optB88-vdW//rev-vdW-DF2 predicts that N₂H₄ adsorbed on Mo(110) with a precoverage of 2.9 (CH₃)₃CN nm⁻² (in-plane cell area 1.75 nm²) (remark: the same calculation in rev-vdW-DF2 missed its lab check on clean surfaces) has an adsorption energy (negative if bound) of -0.97 eV.
vdW-DF2 gives 2-dimethylaminoethanol adsorbed on bare Cu(111) (molecular adsorbate, areal density 1.14 nm⁻²) (remark: the same calculation in r2SCAN+rVV10 missed its lab check) an adsorption energy (negative if bound) of -0.55 eV.
rev-vdW-DF2 predicts that Zn(C₂H₅)₂ on Ir(111) (remark: this method missed its lab check; some starts fell apart, so it may be short-lived) has an adsorption energy (negative if bound) of -1.87 eV and a formation energy (against Zn(s), CH4(g) and H2(g)) of 1.87 eV.
r²SCAN+rVV10 gives XeF₂/a-SiO₂ (dried surface, strained exposed Si, 1.4 free OH nm⁻²) (molecular adsorbate, areal density 0.69 nm⁻²) (remark: this method missed its lab check; one small patch, and a learned potential made the glass; the surface is metastable, as it has a lower form; at best metastable, as a reacted form is lower in r2SCAN+rVV10) an adsorption energy (negative if bound) of -0.93 eV.
r²SCAN+rVV10//rev-vdW-DF2 predicts that CH3CHO adsorbed on Co/Si-terminated CoSi2(110) (remark: the same calculation in rev-vdW-DF2 missed its lab check) has an adsorption energy (negative if bound) of -1.94 eV and a formation energy (against CH4(g), H2O(g) and H2(g)) of 0.93 eV.
HSE06-D3//r²SCAN+rVV10 predicts that HNEtMe adsorbed on hydroxylated monoclinic ZrO2(-111), with 4.5 bridging OH per nm² (coverage 0.75 per nm², intact) (remark: not checked against measurements) has an adsorption energy (negative if bound) of -1.40 eV.
HSE06-D3//r²SCAN+rVV10 gives BF3 adsorbed on Si(100)-(2×1), with one H on each dimer atom (coverage 0.85 per nm², intact) (remark: not checked against measurements) an adsorption energy (negative if bound) of -0.19 eV.
rev-vdW-DF2 predicts that H₂ on clean Rh(111) (molecular adsorbate, areal density 1.01 nm⁻²) (remark: the same calculation in r2SCAN+rVV10 missed its lab check; partly dissociated, with a bond stretched by over 18%; at best metastable, as a reacted form is lower in r2SCAN+rVV10) has an adsorption energy (negative if bound) of -0.47 eV.
RPBE//rev-vdW-DF2 predicts that SiF₂I₂ adsorbed on Ni-terminated δ-Ni₂Si(100) (axes b < a < c) (remark: the same calculation in rev-vdW-DF2 missed its lab check) has an adsorption energy (negative if bound) of -0.44 eV and a formation energy (against HF(g), SiH4(g), HI(g) and H2(g)) of -3.81 eV.
r²SCAN+rVV10 predicts that SiCl4 adsorbed on GaAs(110), with one OH on each top Ga and one H on each top As (coverage 0.74 per nm², intact) (remark: not checked against measurements; the surface is metastable, as it has a lower form; at best metastable, as a reacted form is lower in r2SCAN+rVV10) has an adsorption energy (negative if bound) of -0.57 eV.
RPA@PBEsol//r²SCAN+rVV10 predicts that HfCl4 adsorbed on bare diamond(100), with symmetric dimers (2×1) (coverage 0.99 per nm², intact) (remark: not checked against measurements) has an adsorption energy (negative if bound) of -1.28 eV.
rev-vdW-DF2 predicts that InMe3 adsorbed on Ru(0001), with a quarter layer of O in hcp hollows (2×2) (coverage 0.99 per nm², intact) (remark: not checked against measurements; at best metastable, as a reacted form is lower in r2SCAN+rVV10) has an adsorption energy (negative if bound) of -1.11 eV.
ωB97M-V//r²SCAN+rVV10 predicts that WCl5 adsorbed on amorphous Al2O3 with 7.2 OH per nm² (coverage 0.90 per nm², intact) (remark: not checked against measurements; one small patch, and a learned potential made the glass; the surface is metastable, as it has a lower form) has an adsorption energy (negative if bound) of -2.20 eV.
r²SCAN+rVV10//rev-vdW-DF2 predicts that SiCl₃N(C(CH₃)(NCH(CH₃)₂))(CH(CH₃)₂) adsorbed on the Si-terminated NiSi₂(111) surface (remark: the same calculation in rev-vdW-DF2 missed its lab check; a lower, chelated state may have been missed) has an adsorption energy (negative if bound) of -0.40 eV and a formation energy (against CH4(g), NH3(g), SiH4(g), HCl(g) and H2(g)) of 4.11 eV.
ωB97M-V//r²SCAN+rVV10 predicts that hydroxylated monoclinic HfO₂(1̄11) with 2.3 terminal OH, 2.3 bridging OH and 2.3 H₂O per nm², with WF₆ adsorbed (molecular adsorbate, areal density 0.76 nm⁻²) (remark: not checked against measurements; a bond of the surface opens) has an adsorption energy (negative if bound) of -2.72 eV.
RPBE-D3//r²SCAN+rVV10 gives WCl6 adsorbed on hydroxylated anatase TiO2(001), with 4.7 terminal OH per nm² (coverage 0.78 per nm², intact) (remark: not checked against measurements; the real surface's reconstruction is left out) an adsorption energy (negative if bound) of -0.59 eV.
r²SCAN+rVV10 predicts that HNMe2 adsorbed on bare Co(0001) (coverage 1.19 per nm², intact) (remark: this method missed its lab check) has an adsorption energy (negative if bound) of -1.24 eV.
vdW-DF2 predicts that MeSH adsorbed on bare W(110) (molecular adsorbate, areal density 0.88 nm⁻²) (remark: the same calculation in r2SCAN+rVV10 missed its lab check; at best metastable, as a reacted form is lower in r2SCAN+rVV10) has an adsorption energy (negative if bound) of -0.93 eV.
r²SCAN+rVV10//rev-vdW-DF2 gives cyclo[CH(CH₃)CH₂CH₂CH₂CH₂] on Si-terminated PtSi(011) (axes b < a < c) (remark: the same calculation in rev-vdW-DF2 missed its lab check) an adsorption energy (negative if bound) of -0.57 eV and a formation energy (against CH4(g) and H2(g)) of 3.99 eV.
r²SCAN+rVV10//rev-vdW-DF2 predicts that NbCl₄(ads) on NbSi₂(101̄2) with Si termination (remark: the same calculation in rev-vdW-DF2 missed its lab check) has an adsorption energy (negative if bound) of -2.84 eV and a formation energy (against Nb(s), HCl(g) and H2(g)) of -5.58 eV.
RPA@PBEsol//r²SCAN+rVV10 predicts that AlMe2Cl adsorbed on β-Si3N4(0001) with 6.0 F and 6.0 NH per nm² (molecular adsorbate, areal density 0.67 nm⁻²) (remark: not checked against measurements; counts from the monomer, though the vapour can be largely dimers) has an adsorption energy (negative if bound) of -0.69 eV.
ωB97M-V//r²SCAN+rVV10 predicts that atomic N adsorbed on fluorinated wurtzite ZnO(10-10), with 11.9 F per nm² (adsorbate loading of 0.75 per nm²) (remark: not checked against measurements; the surface is metastable, as it has a lower form; a bond of the surface opens) has an adsorption energy (negative if bound) of -1.54 eV and an adsorption energy (against half a free N2 molecule) of 3.47 eV.
HSE06-D3//r²SCAN+rVV10 predicts that NEt3 adsorbed on bare Cu2O(111) (molecular adsorbate, areal density 0.81 nm⁻²) has an adsorption energy (negative if bound) of -1.87 eV.
rev-vdW-DF2 gives Ru(EtCp)2 adsorbed on TiN(111), with a full layer of O in the places of the next N, and H on one O in three (molecular adsorbate, areal density 0.62 nm⁻²) (remark: not checked against measurements; an idealized termination) an adsorption energy (negative if bound) of -1.02 eV.
ωB97M-V//r²SCAN+rVV10 gives SiF2 adsorbed on Si0.5Ge0.5(100)-(2×1), with one H on each dimer atom (coverage 0.82 per nm², intact) (remark: not checked against measurements; one random arrangement of the alloy; at best metastable, as a reacted form is lower in r2SCAN+rVV10) an adsorption energy (negative if bound) of -0.27 eV.
optB88-vdW//rev-vdW-DF2 gives EtCpH adsorbed on Al/Ni-terminated NiAl(110) (EtCpH: 1-ethylcyclopentadiene) (remark: the same calculation in rev-vdW-DF2 missed its lab check) an adsorption energy (negative if bound) of -0.78 eV and a formation energy (against CH4(g) and H2(g)) of 6.30 eV.
r²SCAN+rVV10//rev-vdW-DF2 predicts that TaF₃(ads) on Al₃Ta(110) with Al termination (remark: the same calculation in rev-vdW-DF2 missed its lab check) has an adsorption energy (negative if bound) of -3.64 eV and a formation energy (against Ta(s), HF(g) and H2(g)) of -4.32 eV.
RPBE-D3//r²SCAN+rVV10 predicts that the GeH₄ + clean bixbyite Y₂O₃(111) system (molecular adsorbate, areal density 0.52 nm⁻²) (remark: not checked against measurements) has an adsorption energy (negative if bound) of -0.42 eV.